Calculated properties

Crystal & Space group & Case & Functional & Remark & E(pair) − E(isolated defects) [eV] \\
\hline
In$_8$PCAs$_6$ & Amm2, #38 & intermediate defect pair & PET-MAD-S 1.6 (machine-learned potential) & - & 0.055 \\
K$_3$Na$_3$Pt$_3$SbTe$_5$ & P1, #1 & two widely spaced dopants & HISS & doubtful: it includes the strain energy of another functional's geometry & -0.015 \\
Ca4Ta4SO13 & P1 & close pair & PBEsol & - & -0.504 \\
Pd$_{11}$SiIn$_4$ & C2, #5 & two widely spaced dopants & HSE12s & doubtful: it includes the strain energy of another functional's geometry & -0.192 \\
Ru4Al7Sb & P-1 & far pair & CHGNet 0.3.0 (machine-learned potential) & doubtful: the cells may differ in a second way, such as a distortion that only some of them made, so their differences needn't come from the stated change & -0.030 \\
MoW5S3Te9 & Cm & far pair & vdW-DF-cx & doubtful: it includes the strain energy of another functional's geometry & -0.001 \\
La$_6$Rh$_{10}$Pt$_2$Ga$_3$As$_9$ & C2, #5 & intermediate defect pair & HSE06 & doubtful: it includes the strain energy of another functional's geometry & -0.351 \\
In$_2$Ta$_2$CO$_7$ & P1, #1 & two widely spaced dopants & PBEsol & doubtful: the reference from which the result counts may be unsound & -1.459 \\
ordered Hg$_{0.25}$Zn$_{0.75}$Se$_{0.125}$S$_{0.875}$ & Pm, #6 & two widely spaced dopants & WC & doubtful: it includes the strain energy of another functional's geometry & -0.012 \\
Sc13Ag13S2O24 & P-1 & close pair & r2SCAN+SOC & doubtful: it includes the strain energy of another functional's geometry & -0.203 \\
Hf$_2$W$_{10}$Mo$_9$C$_{21}$ & P31m, #157 & small pair separation & HSE06 & doubtful: it includes the strain energy of another functional's geometry & 0.150 \\
Ba$_9$LaAu$_4$Bi$_2$ & C2/m, #12 & intermediate defect pair & r2SCAN+SOC & doubtful: it includes the strain energy of another functional's geometry & 0.045 \\